rhombohedral ordered PbSe0.5Te0.5 [R-3m, rhombohedral] by GGA-PBEsol → mean atomic volume 30.8 A^3/atom
hexagonal Cl2 I1 Na3 [P-6m2, hexagonal] by MACE-MPA-0+D3(BJ) (machine-learned potential) → mean atomic volume 25.8 A^3/atom
monoclinic Mg1 O8 W2 Zn1 [P2, monoclinic], -2.4% uniaxial strain along [001] by PET-OMAD-S+D3(BJ) (machine-learned potential) → mean atomic volume 10.7 A^3/atom
cubic In2 Li1 Sn1 [Fm-3m, cubic] by rev-vdW-DF2 → mean atomic volume 25.1 A^3/atom